Computed values

low-density a-InGaZnO4 (ρ = 5.24 g/cm³), O atom (neighbours Ga at 2.00 Å (which has 4 O), Ga at 2.01 Å (5 O), In at 2.18 Å (4 O), In at 2.24 Å (4 O); 3.16 Å from the defect) at an O vacancy (charge +1; the missing O was bonded to 2 In and 2 Zn; nearest metals In at 2.2 Å, Zn at 2.4 Å, In at 2.5 Å, Zn at 2.6 Å and Ga at 3.7 Å)
functional: r²SCAN
remark: a learned potential made the glass; this form is never the stable one in HSE06
net s spin on the atom (in its PAW sphere): 0.015 electrons
net p spin on the atom (in its PAW sphere): 0.109 electrons